Calculated properties

Within r2SCAN+rVV10, the reaction B-O + HBr → B-Br + H-O of one molecule with one B-O bond in BPSG dielectric containing three boron and two phosphorus atoms per 14 silicon atoms (represented by Si₂₈B₆P₄O₇₅) (reactant state with the molecule adjacent to one representative 1.38 Å bond, target B linked to 3 O, leaving-group O linked to 1 B and 1 P at 142° to that bond) (remark: the glass is a bond-switching model) is found to have a leaving-group distance d(B–O_lg) at the attacked B of 1.38 Å, a B–Br distance (attacked atom to the molecule's Br) of 4.55 Å, a separation between the incoming molecule's Br and the transferred H of 1.43 Å and an internuclear distance r from the migrating H to the leaving-group O of 3.38 Å.